First-principles data

WV3S6Te2 (P3m1) by r2SCAN+rVV10 -> cell volume per atom 19.6 A^3/atom
PdAuO<sub>2</sub> (P6<sub>3</sub>/mmc, hexagonal) by r2SCAN meta-GGA -> cell volume per atom 14.3 A^3/atom